Calculated properties

crystal  symmetry  case  functional  remark  result
ZnCdGeO3  P4mm  -  r2SCAN+rVV10  -  average DOS within approximately ±0.4 eV of the Fermi level 0.121 states/eV per atom
AlB5N3P3  Amm2, no. 38  -  DFT (PBE)  doubtful  average DOS within approximately ±0.4 eV of the Fermi level 0.135 states/eV per atom
SrMgPt6O8  Pm-3, no. 200  with the lattice vectors of CaMgPt6O8  LDA (VWN)  doubtful  average DOS within approximately ±0.4 eV of the Fermi level 0.223 states/eV per atom
HfNbN2  C2/m  C2/m order  r2SCAN meta-GGA  -  average DOS within approximately ±0.4 eV of the Fermi level 0.331 states/eV per atom; relative energy E_rel (reference: Cm ordering) -14.46 meV per atom